Calculated properties

Crystal & Symmetry & Case & Method & Result \\
\hline
cubic Al$_2$Sr$_6$O & #225 & same cell size and shape as Sr$_6$In$_2$O & r2SCAN & mean NN distance 2.841 Å; Al-site bond length averaged over the 12 nearest neighbours 3.776 Å \\
orthorhombic InCo$_2$Y$_2$ & #71 & - & BEEF-vdW & near-Fermi-level density of states (DOS, window half-width ≈ 0.2 eV) 0.781 states/eV per atom; spin polarisation near the Fermi level -0.44 %; largest local magnetic moment (spin contribution) 0.564 μ_B \\
Mn2CSb & P63/mmc & - & PBEsol & near-Fermi-level density of states (DOS, window half-width ≈ 0.2 eV) 0.812 states/eV per atom; spin polarisation near the Fermi level -30.32 %; elastic stiffness constant C$_{11}$ 203.2 GPa; elastic stiffness constant C$_{12}$ 99.80 GPa; elastic stiffness constant C$_{13}$ 23.78 GPa; elastic stiffness constant C$_{33}$ 73.93 GPa \\
RuRhCo6 & Pmm2 & +1% biaxial strain in the (001) plane & PBEsol & near-Fermi-level density of states (DOS, window half-width ≈ 0.2 eV) 1.146 states/eV per atom; spin polarisation near the Fermi level -12.55 %; largest local magnetic moment (spin contribution) 1.652 μ_B; average in-plane stress (tensile positive) 4.373 GPa \\
triclinic ordered Hf$_{0.5}$Ti$_{0.5}$ZrO & #1 & - & MACE-MPA-0 (machine-learned potential) & formation energy -1.79 eV per atom \\
orthorhombic Ir$_2$V & #63 & - & r2SCAN & formation energy -0.46 eV per atom \\
TiMo3 & R-3m & - & r2SCAN & near-Fermi-level density of states (DOS, window half-width ≈ 0.2 eV) 0.771 states/eV per atom; mean carrier speed at the Fermi energy 5.468 10⁵ m/s \\
Na2TeF6 & P-31m & P-31m order with 33% unlike pairs & r2SCAN & mean atomic volume 12.5 A^3/atom \\